Calculated properties

Formula; System; Functional; Remark; Ga-Br distance at the transition state (a bond that the reaction forms) [Å]; Br-H distance at the transition state (a bond that the reaction breaks) [Å]
bare In0.5Ga0.5As(110); "etch step *GaBr + HBr(g) → *GaBr-Br + H (on 1 As), where Br is shared with Ga (HBr splitting its H-Br bond; once the site has reacted with 1 HBr), 1.46 nm² cell"; r²SCAN+rVV10; "the alloy is an ordered stand-in; the molecule first splits at other atoms; the saddle covers only a later part of the step"; 3.06; 3.18